Simulation summary

| crystal | space group | system | functional | computed largest energy gap near the Fermi level [eV] | computed energy gap between occupied and unoccupied states [eV] |
|---|---|---|---|---|---|
| ordered Hf0.5Ti0.5S0.5Se1.5 | - | neutral Ti-on-Hf antisite (Ti_Hf) in a sheet, 36 atoms per supercell | DFT-HSE06 | 0.684 | 0.684 |
| gallium aluminum arsenide (Ga3Al4As7) | No. 119 | - | DFT-HSE06 | 2.027 | 2.027 |